Mo2WRu4Co (C2/m, monoclinic), on the lattice of Nb2WRu4Co; DFT (PBEsol); DOS near EF (about ±0.2 eV) 0.912 states/eV per atom; largest single-site spin moment (m_max) 0.000 μ_B
MnRhNiAl (Pmmm, orthorhombic); DFT (PBEsol); DOS near EF (about ±0.2 eV) 0.389 states/eV per atom; avg. Fermi velocity vF 4.548 10⁵ m/s; spin polarisation near the Fermi level 9.83 %; largest single-site spin moment (m_max) 3.476 μ_B; E_MCA (positive: easy axis, negative: easy plane) -0.092 meV/atom; uniaxial magnetocrystalline anisotropy constant Ku (positive for easy axis) -1.168 MJ/m³